{"formula": "AcNbVO6", "sg": "C2", "xc": "HSE06", "magnitude of the largest V magnetic moment within atomic spheres [Bohr magnetons]": 0.79}
{"formula": "Ti2Ir3In", "sg": "P4/mmm", "xc": "r2SCAN", "⟨V_Bader⟩(Ti) [Å^3]": 8.7, "⟨V_Bader⟩(Ir) [Å^3]": 20.4, "⟨V_Bader⟩(In) [Å^3]": 14.9}
{"formula": "Cs3MnF5", "sg": "I4/mcm", "xc": "HSE06", "magnitude of the largest Mn magnetic moment within atomic spheres [Bohr magnetons]": 4.04}
{"formula": "CrVO3", "sg": "P1", "xc": "r²SCAN+U", "hole effective mass along [100] [m_e]": 10}
{"formula": "MgZnSeS", "sg": "P3m1", "xc": "HSE06", "calculated minimum direct band gap [eV]": 3.09, "calculated Eg^SOC [eV]": 2.96, "calculated smallest same-k valence-to-conduction gap with SOC [eV]": 2.96}
{"formula": "K2CuPdF6", "sg": "I4/mmm", "xc": "HSE06", "calculated minimum direct band gap [eV]": 3.54}
{"formula": "CrBrCl", "sg": "Cm", "xc": "HSE06", "calculated energy band gap [eV]": 3.16}
{"formula": "CuNiMnTe3", "sg": "P21/m", "xc": "r²SCAN+rVV10", "DOS at EF with SOC [per eV per atom]": 0.42}